Computed values

| formula | system | functional | remark | result |
|---|---|---|---|---|
| Si(111) capped by a monolayer of F, one on each topmost Si | etch step ClF(g) → Cl (on the site's own Si) + F (on the site's own Si), with the surface's Si-Si (the named bond) and Si-F parted, and Si-F formed (the first reaction of ClF near the Si-Si back bond of (*Si)3SiF), 1.15 nm² surface cell | RPBE//r2SCAN+rVV10 | r2SCAN+rVV10 missed its lab check on barriers; another bond may react more easily | activation energy E_a, referenced to the adsorbed state 0.54 eV; transition-state energy relative to the separated reactants 0.82 eV; activation barrier in the reverse direction 3.53 eV; effective barrier, defined as the largest rise from any state to a later state 0.82 eV |
| OH-terminated α-cristobalite SiO2(101) with 4.9 OH nm⁻² as single silanols | reaction O-H* + AlH3(NEtMe2) → O-AlH2(NEtMe2)* + H2 (first ligand exchange), 1.63 nm² supercell | HSE06-D3(BJ)//r2SCAN+rVV10 with a CCSD(T) cluster correction | r2SCAN+rVV10 missed its lab check on barriers | forward barrier from the adsorbed state 0.57 eV; transition-state energy relative to the separated reactants -0.34 eV; activation barrier for the reverse reaction, starting from the adsorbed products 2.01 eV |